PET-OMat-S (machine-learned potential) gives IrCo (space group I4₁/amd, no. 141) an average volume per atom of 12.6 Å³ per atom.
LAK predicts that InGaN₂ (space group R-3m, no. 166) has an average volume per atom of 11.3 Å³ per atom.